Crystal & Space group & System & Functional & Remark & 3D migration energy barrier E_m without zero-point correction [eV] & Energy barrier to diffusion in 3D with zero-point vibrational energy from r2SCAN [eV] \\
\hline
W & Pm-3n & migration of the O interstitial & r²SCAN+rVV10 on rescaled r²SCAN geometries & the same calculation in r2SCAN missed its lab check on diffusivities & 1.22 & 1.20 \\
AlIr & Pm-3m & migration of the Cl interstitial & r²SCAN+rVV10 on rescaled r²SCAN geometries & not checked against measurements; the real crystal is probably full of vacancies, unlike this ideal one; the small cell strains the interstitial, raising its energy; the small cell strains the saddle, raising its energy & 0.64 & 0.62 \\
RuAl & Pm-3m & B migration by the interstitial mechanism & PBEsol on rescaled r²SCAN geometries & not checked against measurements & 1.38 & 1.33 \\
Mo & Im-3m & migration of the F interstitial & PBEsol on rescaled r²SCAN geometries & not checked against measurements & 0.21 & 0.19 \\